{"formula": "diyttrium carbide", "sg": "P-3m1, no. 164", "xc": "r²SCAN+rVV10", "interband ε2 (3 eV)": 6.3, "interband ε2 (5 eV)": 5.0}
{"formula": "Ir12RhFe3", "sg": "P4/mmm, no. 123", "xc": "r2SCAN", "nearest neighbours (Fe–Ir) [Å]": 2.68, "nearest neighbours (Ir–Ir) [Å]": 2.69, "nearest neighbours (Rh–Ir) [Å]": 2.69}
{"formula": "PrPd2Ga", "sg": "Pnma", "xc": "r2SCAN", "elastic constant (C11) [GPa]": 129, "elastic constant (C12) [GPa]": 99.3, "elastic constant (C13) [GPa]": 84.6, "elastic constant (C22) [GPa]": 177, "elastic constant (C23) [GPa]": 80.3, "elastic constant (C33) [GPa]": 139}
{"formula": "Cs3VO10S2", "sg": "P2/c, no. 13", "xc": "r2SCAN", "electron density of states mass [m_e]": 18, "effective density of conduction states at 300 K [per cm³]": 1.9e+21, "distance to the next conduction band [eV]": 0.00, "hole density of states mass [m_e]": 27, "effective density of valence states at 300 K [per cm³]": 3.5e+21, "distance to the next valence band [eV]": 0.00}
{"formula": "La2CaSrSe4", "sg": "P2/m, no. 10", "xc": "r²SCAN+rVV10", "field gradient Vzz (Sr) [×10²¹ V/m²]": 0.32, "field gradient's asymmetry (Sr)": 0.94, "quadrupole coupling size (Sr) [MHz]": 2.36, "highest NQR line (Sr) [MHz]": 0.364, "field gradient Vzz (Ca) [×10²¹ V/m²]": 0.11, "field gradient's asymmetry (Ca)": 0.14}
{"formula": "WGaSr2O6", "sg": "P21/c, no. 14", "xc": "HSE06", "sizes of the largest moments within atomic spheres (W) [μB]": 0.42}
{"formula": "PdZn11In", "sg": "C2/m", "xc": "r2SCAN", "colour CIELAB (L*)": 92, "colour CIELAB (a*)": -1, "colour CIELAB (b*)": 0.00, "colour CIELAB (C*)": 1}
{"formula": "Au5SrSb2", "sg": "Immm, no. 71", "xc": "r2SCAN", "plasma frequency [eV]": 4.51, "rms Fermi velocity [×10⁵ m/s]": 7.36, "resistivity times mean free path [×10⁻¹⁶ Ω m²]": 18.7, "lowest plasma frequency [eV]": 4.10, "highest plasma frequency [eV]": 4.94, "resistivity times mean free path along best axis [×10⁻¹⁶ Ω m²]": 15.9}
{"formula": "IrLaRa2O6", "sg": "Fm-3m, no. 225", "xc": "r2SCAN", "theoretical band gap with spin-orbit coupling [eV]": 0.00}
{"formula": "AuAg6Ge", "sg": "Amm2, no. 38", "xc": "r2SCAN", "electrons per atom (filled shells, Ag 4d)": 9.9, "band centre from the Fermi level (filled shells, Ag 4d) [eV]": -4.88, "electrons per atom (filled shells, Au 5d)": 9.7, "band centre from the Fermi level (filled shells, Au 5d) [eV]": -4.56, "electrons per atom (filled shells, Ge 4s)": 1.8, "band centre from the Fermi level (filled shells, Ge 4s) [eV]": -8.30}
{"formula": "CoTl3Na3Br8", "sg": "R-3m, no. 166", "xc": "r²SCAN+U+rVV10", "nearest neighbours (Co–Br) [Å]": 2.65, "nearest neighbours (Na–Br) [Å]": 2.92, "nearest neighbours (Tl–Br) [Å]": 3.27}
{"formula": "NiPd2Si", "sg": "Cmcm, no. 63", "xc": "r2SCAN", "volume [Å³ per atom]": 13}
{"formula": "NpSc3Cs3S8", "sg": "R-3m, no. 166", "xc": "r²SCAN+rVV10", "quadrupole coupling size (Sc) [MHz]": 2.87, "highest NQR line (Sc) [MHz]": 0.556}
{"formula": "Al6Ni6Y", "sg": "Immm, no. 71", "xc": "r2SCAN", "elastic constant (C11) [GPa]": 292, "elastic constant (C12) [GPa]": 73.8, "elastic constant (C13) [GPa]": 81.3, "elastic constant (C22) [GPa]": 332, "elastic constant (C23) [GPa]": 62.0, "elastic constant (C33) [GPa]": 306}
{"formula": "Ga2HgSe3S", "sg": "P1, no. 1", "xc": "r²SCAN+rVV10", "field gradient Vzz (S) [×10²¹ V/m²]": -8.98, "field gradient's asymmetry (S)": 0.46, "quadrupole coupling size (S) [MHz]": 15.1, "highest NQR line (S) [MHz]": 7.80}
{"formula": "HgBaCs2F6", "sg": "Fm-3m, no. 225", "xc": "r2SCAN", "energy of formation [eV per atom]": -2.9}